Simulation summary

compound	theory	remark	BDE at 0 K [eV]
the gas-phase dissociation SiH2(SMe) → SiH2 + SMe	B2GP-PLYP-D3(BJ)//ωB97X-D3(BJ)	not checked against measurements	2.76
CFClBrI → CClBrI + F (gas phase)	ωB97M-V//ωB97X-D3(BJ)	not checked against measurements	4.44
gas-phase dissociation AlH2(SMe) → AlH(SMe) + H	B2GP-PLYP-D3(BJ)//ωB97X-D3(BJ)	not checked against measurements	3.48
SnCl₂Br₂ → SnClBr₂ + Cl (gas phase)	CCSD(T)//ωB97X-D3(BJ)	not checked against measurements	3.53
CoClBr → CoCl + Br (gas phase)	ωB97M-V//ωB97X-D3(BJ)	not checked against measurements	3.50
reaction Rh(CO)(N₂)(g) → Rh(N₂)(g) + CO(g)	ωB97M-V//ωB97X-D3(BJ)	not checked against measurements	1.90
gas-phase dissociation SiH3(OEt) → SiH3 + OEt	PBE0-D3(BJ)//ωB97X-D3(BJ)	not checked against measurements; a structure keeps a stray imaginary mode	4.39
gas-phase dissociation TiCl3(SMe) → TiCl2(SMe) + Cl	PBE0-D3(BJ)//ωB97X-D3(BJ)	not checked against measurements	3.98
SnH₂(SiH₃) → SnH(SiH₃) + H (gas phase)	PBE0-D3(BJ)//ωB97X-D3(BJ)	not checked against measurements	2.12
gas-phase dissociation TeCl(NHMe) → Te(NHMe) + Cl	r²SCAN-D4//ωB97X-D3(BJ)	not checked against measurements	2.77
gas-phase dissociation Sb(OEt)3 → Sb(OEt)2 + OEt	ωB97M-V//ωB97X-D3(BJ)	not checked against measurements; a structure keeps a stray imaginary mode	3.20
reaction Fe(CO)₄(PH₃)(g) → Fe(CO)₃(PH₃)(g) + CO(g)	B2GP-PLYP-D3(BJ)//ωB97X-D3(BJ)	not checked against measurements; the double hybrid and the other functionals disagree; a ground state's spin is unsure; spin-contaminated	3.79